{"compound": "Li9BiSb2", "space_group": "Immm, #71", "system": "-0.75% biaxial strain in the (001) plane", "method": "SevenNet-l3i5 (machine-learned potential)", "energy difference ΔE with respect to the unstrained lattice [meV atom⁻¹]": 0.487, "⟨σ∥⟩ (tension positive) [GPa]": -0.584}
{"compound": "NaInHfF6", "space_group": "P312, #149", "system": "+1% biaxial strain in the (10-10) plane", "method": "PET-MAD-S 1.6 (machine-learned potential)", "energy difference ΔE with respect to the unstrained lattice [meV atom⁻¹]": 0.372, "⟨σ∥⟩ (tension positive) [GPa]": 0.267}
{"compound": "ZrSnSSe3", "space_group": "Cm, #8", "system": "+1.6% biaxial strain in the (100) plane, other dimensions held", "method": "HSE06+D3(BJ)", "energy difference ΔE with respect to the unstrained lattice [meV atom⁻¹]": 5.411, "⟨σ∥⟩ (tension positive) [GPa]": 2.169}
{"compound": "pyrite-type SiN2", "system": "+1.2% biaxial strain in the (001) plane", "method": "DFT-PBEsol", "energy difference ΔE with respect to the unstrained lattice [meV atom⁻¹]": 5.154, "⟨σ∥⟩ (tension positive) [GPa]": 9.385}